{"formula": "Y2Mo3O12", "sg": "C2/c", "xc": "DFT-HSE06", "theoretical band gap [eV]": 4.63, "expt.": "Y2Mo3O12 (phase not stated): optical gap 4.1 eV (undoped, sol-gel sample, absorbs water, optical absorption)"}